First-principles data

Crystal  System  Method  Remark  Result
MoO₂Cl₂(a) → MoOCl₂(a) + O(a) on the Mo(110) surface with a preadsorbed oxygen density of 6.2 atoms/nm²  1.12 nm² surface supercell  optB88-vdW//rev-vdW-DF2  the same calculation in rev-vdW-DF2 missed its lab check on clean surfaces' barriers; the layer rearranges into a higher form than its reference, and a lower one may exist  transition-state energy referenced to the vapor-phase reactant -3.17 eV; transition-state destabilization relative to the clean surface, both energies referenced to the gas (positive = less stable) 1.55 eV
Al(CH₂CHCH₂)(C₂H₅)₂* fragmentation step giving Al(C₂H₅)₂* + CH₂CHCH₂* on a CoAl(110) slab with an Al/Co mixed termination  -  optB88-vdW//rev-vdW-DF2  the same calculation in rev-vdW-DF2 missed its lab check; the saddle has no imaginary mode on a rigid slab  transition-state energy referenced to the vapor-phase reactant -2.56 eV
the reaction SiH4* → SiH3* + H* on Si-terminated tetragonal MoSi2(112) precovered with 7.3 O per nm²  1.24 nm² cell  rev-vdW-DF2  this method missed its lab check on clean surfaces' barriers; the layer has a lower arrangement that the search missed; the surface itself rearranges; counts from the reactant's rearranged layer; may include a further rebuilding of the surface  transition-state energy referenced to the vapor-phase reactant 0.40 eV
reaction RhCp(CO)2* → RhCp(CO)* + CO* on Rh(111) precovered with 1.3 (Cp) per nm²  1.57 nm² surface supercell  r²SCAN+rVV10//rev-vdW-DF2  the same calculation in rev-vdW-DF2 missed its lab check on clean surfaces' barriers; the slab's lower magnetic state isn't used  transition-state energy referenced to the vapor-phase reactant -3.60 eV
SiCl₃CH₃(a) → SiCl₂CH₃(a) + Cl(a) on the Ir(111) facet  -  RPBE//rev-vdW-DF2  -  transition-state energy referenced to the vapor-phase reactant 1.29 eV
reaction Ru(tmm)(CO)3* → Ru(tmm)(CO)2* + CO* on Ru(0001) precovered with 7.5 NH per nm²  1.59 nm² cell, tmm: trimethylenemethane  RPBE//rev-vdW-DF2  the barrier may be too high, as the path starts above the reactants' lowest state; an earlier saddle may be higher  transition-state energy referenced to the vapor-phase reactant 0.86 eV
SiCl₃N(C(CH₃)(NCH(CH₃)₂))(CH(CH₃)₂)* → iPr-amd* + SiCl₃* on the Ni/Si-terminated NiSi(111) surface  iPr-amd: N,N'-diisopropylacetamidinate  optB88-vdW//rev-vdW-DF2  the same calculation in rev-vdW-DF2 missed its lab check; only an estimate, as no saddle converged  transition-state energy referenced to the vapor-phase reactant -0.05 eV
SiBrCl₃* dissociation into SiBrCl₂* and Cl* on the Si-terminated C49-TiSi₂(021) surface (a < c < b)  -  RPBE//rev-vdW-DF2  -  transition-state energy referenced to the vapor-phase reactant 1.18 eV
reaction Ir(C2H4)2(Cp)* → Ir(cyclo[CCHCHCHCH])(C2H4)2* + H* on Si-terminated IrSi(011) (axes b < a < c)  -  rev-vdW-DF2  this method missed its lab check  transition-state energy referenced to the vapor-phase reactant -0.58 eV
reaction AlCpI2* → AlI2* + (Cp)* on Al-terminated θ-CuAl2(001)  -  RPBE//rev-vdW-DF2  -  transition-state energy referenced to the vapor-phase reactant -0.27 eV
dissociation of adsorbed Si₃H₈ into adsorbed SiH₃SiHSiH₃ and an adsorbed H atom on Si-terminated PtSi(011) (axes b < a < c)  -  RPBE//rev-vdW-DF2  -  transition-state energy referenced to the vapor-phase reactant 0.48 eV